Compound	System	Functional	Remark	NQCC C_Q for ¹⁷O [MHz]	Asymmetry parameter of the nuclear quadrupole interaction
low-density amorphous InGaZnO₄ (5.24 g/cm³)	O atom (bonded to 1 In, 1 Ga and 1 Zn; 2.47 Å from the defect) at interstitial H (charge +1; as a hydroxyl; nearest metals Ga at 2.3 Å, Zn at 2.6 Å, In at 2.6 Å, Zn at 3.1 Å and Zn at 3.4 Å)	DFT (r2SCAN)	such values missed their lab check; a learned potential made the glass	4.72	0.29